crystal & system & theory & remark & result \\
\hline
reaction Ir(MeCp)(cod)* → Ir(cyclo[CCH2CH2CHCHCH2CH2CH])(MeCp)* + H* on Ir(111) & cod: 1,5-cyclooctadiene & harmonic transition-state theory on optB88-vdW//rev-vdW-DF2 & the same calculation in rev-vdW-DF2 missed its lab check on barriers; an adsorbate's ring lies on the surface, and has nearly left its metal; no saddle was found on the path & log10 of the backward rate constant in s⁻¹ (300 °C, per site at unit coverages) -12.4 \\
Cl elimination from adsorbed AlCl3 to adsorbed AlCl2 on Al-terminated RuAl(100) already carrying 5.6 Cl/nm² & surface cell area 1.07 nm² & harmonic transition-state theory on RPBE//rev-vdW-DF2 & the saddle has no imaginary mode on a rigid slab; the search may have missed a lower arrangement of the layer; may be too fast, as any rise to the separated fragments isn't counted & log10 of the forward rate constant in s⁻¹ (200 °C) 7.2; log10 of the forward rate constant in s⁻¹ (300 °C) 8.2; log10 of the forward rate constant in s⁻¹ (400 °C) 8.9 \\